Simulation summary

Crystal & System & Method & Remark & Result \\
\hline
amorphous phase of InGaZnO$_{4}$ (270 K/ps quench) & O atom (bonded to 2 Ga and 1 Zn; 3.11 Å from the defect) at an O vacancy (charge 0; the missing O was bonded to 2 In, 1 Ga and 1 Zn; nearest metals Ga at 1.5 Å, Zn at 2.2 Å, In at 2.3 Å, In at 2.8 Å and Ga at 3.3 Å) & LAK on r2SCAN geometries & such values missed their lab check; a learned potential made the glass & nuclear quadrupole coupling constant C_Q of ¹⁷O 4.84 MHz \\
amorphous indium zinc oxide with an atomic In:Zn ratio of 1:1 & O atom (bonded to 2 In and 2 Zn; 2.96 Å from the defect) at interstitial H (charge -1; as H on metal; nearest metals In at 1.8 Å, In at 2.0 Å, In at 2.9 Å, In at 2.9 Å and In at 3.0 Å) & LAK on r2SCAN geometries & such values missed their lab check; a learned potential made the glass; usually not the lowest form at this charge & nuclear quadrupole coupling constant C_Q of ¹⁷O -1.64 MHz \\
amorphous In-Ga-Zn oxide (In:Ga:Zn = 4:1:1) & O atom (bonded to 3 In and 1 Ga; 3.89 Å from the defect) at interstitial H (charge -1; as a hydroxyl; nearest metals Zn at 2.3 Å, In at 2.5 Å, In at 2.6 Å, In at 2.6 Å and In at 2.8 Å) & LAK on r2SCAN geometries & such values missed their lab check; a learned potential made the glass; it may ionize in a larger cell; metals trap two of the electrons, and in HSE06 such forms are almost never as stable as charge +1 & nuclear quadrupole coupling constant C_Q of ¹⁷O 2.97 MHz \\
In-Ga-Zn oxide (amorphous, 2:2:1 metal atomic ratio) & O atom (bonded to 2 In, 1 Ga and 1 Zn; 3.95 Å from the defect) at interstitial H (charge -1; as a hydroxyl; nearest metals Zn at 2.5 Å, Ga at 2.5 Å, In at 2.8 Å, Zn at 2.8 Å and In at 3.0 Å) & HSE06 on r2SCAN geometries & such values missed their lab check; a learned potential made the glass; metals trap two of the electrons, and in HSE06 such forms are almost never as stable as charge +1 & nuclear quadrupole coupling constant C_Q of ¹⁷O -2.84 MHz \\
In-Ga-Zn oxide (amorphous, 10:1:1 metal atomic ratio) & O atom (bonded to 3 In and 1 Ga at 1.92 to 2.43 Å), defect-free, melt-quenched sample 2 & LAK on r2SCAN geometries & such values missed their lab check; a learned potential made the glass & nuclear quadrupole coupling constant C_Q of ¹⁷O 2.15 MHz \\
In-Ga-Zn oxide (amorphous, 1:1:4 metal atomic ratio) & O atom (bonded to 2 In and 1 Zn; 3.64 Å from the defect) at an O vacancy (charge +2; the missing O was bonded to 1 In, 1 Ga and 1 Zn; nearest metals In at 2.2 Å, Zn at 2.3 Å, Ga at 2.8 Å, Zn at 3.1 Å and Zn at 3.4 Å) & r2SCAN meta-GGA & such values missed their lab check; a learned potential made the glass & nuclear quadrupole coupling constant C_Q of ¹⁷O 4.91 MHz; asymmetry parameter of the nuclear quadrupole interaction 0.46 \\
amorphous In-Ga-Zn oxide (In:Ga:Zn = 1:1:2) & O atom (bonded to 2 In and 2 Zn; 3.97 Å from the defect) at an O vacancy (charge 0; the missing O was bonded to 2 Ga and 1 Zn; nearest metals Ga at 1.4 Å, Ga at 1.4 Å, Zn at 2.1 Å, In at 3.1 Å and Zn at 3.2 Å) & LAK on r2SCAN geometries & such values missed their lab check; a learned potential made the glass & nuclear quadrupole coupling constant C_Q of ¹⁷O -1.79 MHz \\
amorphous indium zinc oxide with an atomic In:Zn ratio of 1:2 & O atom (bonded to 1 In and 3 Zn; 3.01 Å from the defect) at an O vacancy (charge 0; the missing O was bonded to 4 In; nearest metals In at 1.7 Å, In at 1.8 Å, In at 2.5 Å, Zn at 2.9 Å and In at 2.9 Å) & r2SCAN meta-GGA & such values missed their lab check; a learned potential made the glass; includes a lasting rearrangement of the glass & nuclear quadrupole coupling constant C_Q of ¹⁷O -2.80 MHz; asymmetry parameter of the nuclear quadrupole interaction 0.64 \\
In-Ga-Zn oxide (amorphous, 1:3:6 metal atomic ratio) & O atom (bonded to 1 Ga and 2 Zn at 1.80 to 1.91 Å), defect-free, melt-quenched sample 3 & r2SCAN meta-GGA & such values missed their lab check; a learned potential made the glass & nuclear quadrupole coupling constant C_Q of ¹⁷O 3.82 MHz; asymmetry parameter of the nuclear quadrupole interaction 0.70 \\
amorphous indium zinc oxide with an atomic In:Zn ratio of 5:1 & O atom (bonded to 4 In and 1 Zn at 2.21 to 2.38 Å), defect-free, melt-quenched sample 1 & r2SCAN meta-GGA & such values missed their lab check; a learned potential made the glass & nuclear quadrupole coupling constant C_Q of ¹⁷O 1.42 MHz; asymmetry parameter of the nuclear quadrupole interaction 0.65 \\
amorphous indium gallium oxide with an atomic In:Ga ratio of 3:1 & O atom (bonded to 4 In; 3.31 Å from the defect) at interstitial H (charge -1; as a hydroxyl; nearest metals In at 2.6 Å, In at 2.6 Å, In at 3.2 Å, Ga at 3.2 Å and In at 3.3 Å) & HSE06 on r2SCAN geometries & such values missed their lab check; a learned potential made the glass; it may ionize in a larger cell; metals trap two of the electrons, and in HSE06 such forms are almost never as stable as charge +1 & nuclear quadrupole coupling constant C_Q of ¹⁷O 2.54 MHz \\
In-Ga-Zn oxide (amorphous, 2:1:1 metal atomic ratio) & O atom (bonded to 1 In, 1 Ga and 1 Zn; 3.40 Å from the defect) at interstitial H (charge -1; as H on metal; nearest metals Zn at 1.6 Å, In at 2.0 Å, In at 2.4 Å, Zn at 2.8 Å and Ga at 3.7 Å) & LAK on r2SCAN geometries & such values missed their lab check; a learned potential made the glass; usually not the lowest form at this charge; includes a lasting rearrangement of the glass & nuclear quadrupole coupling constant C_Q of ¹⁷O 5.78 MHz \\
In-Ga-Zn oxide (amorphous, 5:1:6 metal atomic ratio) & O atom (bonded to 3 In and 1 Zn; 3.77 Å from the defect) at interstitial H (charge -1; as H on metal; nearest metals Zn at 1.7 Å, Zn at 1.8 Å, Zn at 2.7 Å, Zn at 3.1 Å and Zn at 3.2 Å) & r2SCAN meta-GGA & such values missed their lab check; a learned potential made the glass; usually not the lowest form at this charge; the sign means little, as η is near 1 & nuclear quadrupole coupling constant C_Q of ¹⁷O 1.64 MHz; asymmetry parameter of the nuclear quadrupole interaction 0.92 \\
amorphous In-Zn oxide (In:Zn = 1:5) & O atom (bonded to 2 In and 2 Zn; 3.19 Å from the defect) at an O vacancy (charge 0; the missing O was bonded to 3 In and 2 Zn; nearest metals In at 1.5 Å, Zn at 2.2 Å, Zn at 2.3 Å, In at 2.6 Å and In at 2.6 Å) & r2SCAN meta-GGA & such values missed their lab check; a learned potential made the glass & nuclear quadrupole coupling constant C_Q of ¹⁷O -2.46 MHz; asymmetry parameter of the nuclear quadrupole interaction 0.82 \\
amorphous Ga$_{2}$O$_{3}$ (a-Ga$_{2}$O$_{3}$) & O atom (bonded to 3 Ga; 2.56 Å from the defect) at an O vacancy holding one H (charge +1; as H on metal; the missing O was bonded to 3 Ga; nearest metals Ga at 1.7 Å, Ga at 1.9 Å, Ga at 2.1 Å, Ga at 3.3 Å and Ga at 3.4 Å) & r2SCAN meta-GGA & such values missed their lab check; a learned potential made the glass & nuclear quadrupole coupling constant C_Q of ¹⁷O 5.58 MHz; asymmetry parameter of the nuclear quadrupole interaction 0.23 \\
amorphous indium gallium oxide with an atomic In:Ga ratio of 2:1 & O atom (bonded to 2 In and 1 Ga at 1.84 to 2.13 Å), defect-free, melt-quenched sample 2 & r2SCAN meta-GGA & such values missed their lab check; a learned potential made the glass & nuclear quadrupole coupling constant C_Q of ¹⁷O 3.72 MHz; asymmetry parameter of the nuclear quadrupole interaction 0.76 \\
In-Ga-Zn oxide (amorphous, 2:3:1 metal atomic ratio) & O atom (bonded to 1 In and 2 Ga; to 3 Ga without the defect; 3.26 Å from the defect) at interstitial H (charge -1; as a hydroxyl; nearest metals Zn at 2.5 Å, Ga at 2.5 Å, Ga at 2.6 Å, Ga at 2.8 Å and Ga at 3.2 Å) & HSE06 on r2SCAN geometries & such values missed their lab check; a learned potential made the glass; metals trap two of the electrons, and in HSE06 such forms are almost never as stable as charge +1 & nuclear quadrupole coupling constant C_Q of ¹⁷O 5.19 MHz \\
amorphous In-Ga-Zn oxide (In:Ga:Zn = 3:1:2) & O atom (bonded to 2 In and 1 Ga; 3.18 Å from the defect) at interstitial H (charge +1; as a hydroxyl; nearest metals Zn at 2.5 Å, In at 2.7 Å, Ga at 2.8 Å, Ga at 3.0 Å and In at 3.1 Å) & HSE06 on r2SCAN geometries & such values missed their lab check; a learned potential made the glass; the structure isn't a minimum in HSE06 & nuclear quadrupole coupling constant C_Q of ¹⁷O 6.14 MHz \\
In-Ga-Zn oxide (amorphous, 1:3:2 metal atomic ratio) & O atom (bonded to 1 In, 1 Ga and 1 Zn; 2.79 Å from the defect) at an O vacancy holding one H (charge -1; as H on metal; the missing O was bonded to 2 Ga and 1 Zn; nearest metals Zn at 1.2 Å, Ga at 1.8 Å, Ga at 2.2 Å, Zn at 3.1 Å and Zn at 3.6 Å) & HSE06 on r2SCAN geometries & such values missed their lab check; a learned potential made the glass; metals trap two of the electrons, and in HSE06 such forms are almost never as stable as charge +1; includes a lasting rearrangement of the glass & nuclear quadrupole coupling constant C_Q of ¹⁷O 4.66 MHz \\
In-Ga-Zn oxide (amorphous, 1:2:1 metal atomic ratio) & O atom (bonded to 3 In and 1 Zn at 2.02 to 2.19 Å), defect-free, melt-quenched sample 4 & LAK on r2SCAN geometries & such values missed their lab check; a learned potential made the glass & nuclear quadrupole coupling constant C_Q of ¹⁷O -1.99 MHz \\
In-Ga-Zn oxide (amorphous, 5:1:3 metal atomic ratio) & O atom (bonded to 3 In; 2.77 Å from the defect) at an O vacancy holding one H (charge +1; as H on metal; the missing O was bonded to 1 Ga and 2 Zn; nearest metals Ga at 1.9 Å, Zn at 2.0 Å, Zn at 2.3 Å, In at 3.0 Å and Ga at 3.4 Å) & HSE06 on r2SCAN geometries & such values missed their lab check; a learned potential made the glass & nuclear quadrupole coupling constant C_Q of ¹⁷O 5.85 MHz \\
amorphous In$_{2}$O$_{3}$ (a-In$_{2}$O$_{3}$) & O atom (bonded to 4 In; to 3 In without the defect; 3.17 Å from the defect) at interstitial H (charge -1; as a hydroxyl; nearest metals In at 2.7 Å, In at 2.9 Å, In at 2.9 Å, In at 3.0 Å and In at 3.2 Å) & r2SCAN meta-GGA & such values missed their lab check; a learned potential made the glass; the structure isn't a minimum in HSE06; it may ionize in a larger cell; metals trap two of the electrons, and in HSE06 such forms are almost never as stable as charge +1; includes a lasting rearrangement of the glass; the sign means little, as η is near 1 & nuclear quadrupole coupling constant C_Q of ¹⁷O 3.19 MHz; asymmetry parameter of the nuclear quadrupole interaction 0.97 \\
amorphous In-Ga-Zn oxide (In:Ga:Zn = 4:2:3) & O atom (bonded to 3 In at 2.03 to 2.08 Å), defect-free, quenched sample 1 & HSE06 on r2SCAN geometries & such values missed their lab check; a learned potential made the glass & nuclear quadrupole coupling constant C_Q of ¹⁷O 4.71 MHz \\
In-Ga-Zn oxide (amorphous, 3:1:1 metal atomic ratio) & O atom (bonded to 2 In, 1 Ga and 1 Zn; 3.69 Å from the defect) at an O vacancy (charge 0; the missing O was bonded to 2 In, 1 Ga and 1 Zn; nearest metals In at 1.4 Å, Ga at 1.7 Å, Zn at 2.5 Å, In at 2.5 Å and In at 3.7 Å) & HSE06 on r2SCAN geometries & such values missed their lab check; a learned potential made the glass; the sign means little, as η is near 1 & nuclear quadrupole coupling constant C_Q of ¹⁷O -1.74 MHz \\